{"formula": "Fr₃Sb", "sg": "Fm3̄m", "xc": "r2SCAN+rVV10", "electron effective mass [electron masses]": 0.13}
{"formula": "Rb2WAs2O9", "sg": "P-1", "xc": "r2SCAN", "mean Bader basin volume (Rb) [Å³]": 27.1, "mean Bader basin volume (W) [Å³]": 9.1, "mean Bader basin volume (As) [Å³]": 7.8, "mean Bader basin volume (O) [Å³]": 16.9}
{"formula": "brannerite-type ZnV₂O₆", "xc": "r2SCAN", "mean Bader basin volume (Zn) [Å³]": 9.1, "mean Bader basin volume (V) [Å³]": 6.7, "mean Bader basin volume (O) [Å³]": 12.9}
{"formula": "Ti₆FeZn", "sg": "I4/mmm", "xc": "r2SCAN", "wavelength (dip in reflectance) [nm]": 480, "reflectance (dip in reflectance) [%]": 52}
{"formula": "Rb₂Ag₂PaSe₄", "sg": "C2/m", "xc": "r2SCAN+rVV10", "electron effective mass [electron masses]": 4.60}
{"formula": "VS₂", "sg": "R3m", "xc": "r2SCAN+rVV10 shifted to the HSE06 gap", "refractive index at long wavelengths": 3.77, "electronic permittivity": 14.2, "refractive index at 589 nm": 3.60, "birefringence at long wavelengths": 0.785, "birefringence at 589 nm": 0.558, "onset of direct absorption at 1 per μm [eV]": 0.93}
{"formula": "LaGaSe₂", "sg": "C2", "xc": "r2SCAN+rVV10", "quadrupole coupling size (Ga) [MHz]": 31.6, "highest NQR line (Ga) [MHz]": 16.3}
{"formula": "Cs2SiOSe2", "sg": "C2/m", "xc": "HSE06", "computed least direct gap [eV]": 3.87, "computed band gap with spin-orbit coupling [eV]": 3.83}
{"formula": "Mg₃Zr₁₃", "sg": "Amm2", "xc": "r2SCAN", "volume [Å³ per atom]": 23.1}
{"formula": "Mg₃In₇", "sg": "C2/m", "xc": "r2SCAN", "shear modulus [GPa]": 10.4, "Young's modulus [GPa]": 29.1, "Poisson ratio": 0.39, "density [g/cm³]": 6.07, "hydrostatic bulk modulus [GPa]": 45.5, "universal anisotropy index": 0.09}
{"formula": "EuRu₂P₂", "sg": "I4/mmm", "xc": "r2SCAN", "mean interband ε2 from 800 to 2500 nm": 21}
{"formula": "La₃Ni₄P₄O₂", "sg": "I4/mmm", "xc": "r2SCAN", "plasma frequency [eV]": 3.69, "rms Fermi velocity [×10⁵ m/s]": 4.85, "resistivity times mean free path [×10⁻¹⁶ Ω m²]": 18.1, "lowest plasma frequency [eV]": 0.32, "highest plasma frequency [eV]": 4.52, "resistivity times mean free path along best axis [×10⁻¹⁶ Ω m²]": 12.1}
{"formula": "NaICl₄", "sg": "C2/c", "xc": "r2SCAN+rVV10 shifted to the HSE06 gap", "refractive index at long wavelengths": 2.00, "electronic permittivity": 3.99, "refractive index at 589 nm": 2.10, "birefringence at long wavelengths": 0.610, "birefringence at 589 nm": 0.732, "Abbe number": 13}
{"formula": "CeZrSe4", "sg": "C2/m", "xc": "HSE06", "computed band gap [eV]": 1.53}
{"formula": "K₄W₂O₆S₂·3H₂O", "sg": "C2/c", "xc": "r2SCAN", "electron mass (along b) [m_e]": 2.6, "electron mass (along a) [m_e]": 4.4}
{"formula": "MgAu5Zn", "sg": "P4/mmm", "xc": "r2SCAN", "colour CIELAB (L*)": 92, "colour CIELAB (a*)": -2, "colour CIELAB (b*)": 15, "colour CIELAB (C*)": 15}
{"formula": "Zr5Ru4Al", "sg": "P4/mmm", "xc": "r2SCAN", "mean Bader basin volume (Zr) [Å³]": 13.9, "mean Bader basin volume (Ru) [Å³]": 21.6, "mean Bader basin volume (Al) [Å³]": 21.1}
{"formula": "HoNiSb₂", "sg": "P4/nmm", "xc": "r2SCAN", "wavelength (dip in reflectance) [nm]": 560, "reflectance (dip in reflectance) [%]": 40}
{"formula": "Na₂MnSn₂S₆", "sg": "C2/m", "xc": "r2SCAN", "mean Bader basin volume (Na) [Å³]": 9.6, "mean Bader basin volume (Mn) [Å³]": 11.7, "mean Bader basin volume (Sn) [Å³]": 14.4, "mean Bader basin volume (S) [Å³]": 30.4}
{"formula": "K₃Cu₂RhF₉", "sg": "P3̄m1", "xc": "r2SCAN", "formation energy [eV per atom]": -2.31}
{"formula": "Y₂Ni₂Si₃", "sg": "Cmcm", "xc": "r2SCAN", "field gradient Vzz (Ni) [×10²¹ V/m²]": -2.70, "field gradient's asymmetry (Ni)": 0.38, "quadrupole coupling size (Ni) [MHz]": 10.6, "highest NQR line (Ni) [MHz]": 5.42}
{"formula": "AgBiPtTe3", "sg": "Pnma", "xc": "r2SCAN+rVV10", "electrons per atom (filled shells, Pt 5d)": 9.0, "band centre from the Fermi level (filled shells, Pt 5d) [eV]": -3.91, "electrons per atom (filled shells, Te 5s)": 1.9, "band centre from the Fermi level (filled shells, Te 5s) [eV]": -11.74, "electrons per atom (filled shells, Te 5p)": 4.3, "band centre from the Fermi level (filled shells, Te 5p) [eV]": -3.37}
{"formula": "Sr2La4P3O2", "sg": "I4/mmm", "xc": "r2SCAN+rVV10", "nearest neighbours (La–O) [Å]": 2.44, "nearest neighbours (Sr–O) [Å]": 2.44, "nearest neighbours (La–P) [Å]": 3.05, "nearest neighbours (Sr–P) [Å]": 3.10}
{"formula": "Au₂SbS₂", "sg": "C2/m", "xc": "r2SCAN+rVV10", "quadrupole coupling size (S) [MHz]": 12.3, "highest NQR line (S) [MHz]": 6.66}